First-principles data

In2GaP2Sb (P3m1) | GGA-PBE (remark: doubtful: it includes the strain energy of another functional's geometry) | formation energy: -0.15 eV per atom
beta-ZrSi (Cmcm) | PET-MAD-S 1.6 (machine-learned potential) | formation energy: -0.99 eV per atom; vs measured: ZrSi (phase not stated): formation enthalpy = -155 kJ/mol (298 K)
RbBS3 (#14) | PW91 (remark: doubtful: it includes the strain energy of another functional's geometry) | formation energy: -0.75 eV per atom
RuCoAl4 (#166) | GGA-PBE | formation energy: -0.30 eV per atom
Ga4Al2As3NP2 (C2) | PET-OMAD-S (machine-learned potential) | formation energy: -0.39 eV per atom
ScGaS3 (#156), two-dimensional crystal, 1 layer | PET-OMat-S+D3(BJ) (machine-learned potential) | formation energy: -1.33 eV per atom
LiSrB3S6 (Cc) | PBE+D3 | formation energy: -1.01 eV per atom
Lu2Si3N4O3 (P-421m) | MACE-MPA-0 (machine-learned potential) | formation energy: -2.19 eV per atom
Th2S3-type titanium(III) oxide | LAK (remark: doubtful: it includes the strain energy of another functional's geometry) | formation energy: -3.14 eV per atom; vs measured: Ti2O3 (trigonal, R-3c): formation enthalpy = -1521 kJ/mol (298 K)
ordered Ga0.8Al0.2As0.2P0.2Sb0.6 (#1) | GGA-PBE | formation energy: -0.23 eV per atom
niobium diphosphide (#12) | MACE-MPA-0 (machine-learned potential) | formation energy: -0.70 eV per atom
β-quartz GeO2 (P6222) | GGA-PBEsol (remark: doubtful: it includes the strain energy of another functional's geometry) | formation energy: -1.60 eV per atom; vs measured: GeO2 (phase not stated): formation enthalpy = -539.2 kJ/mol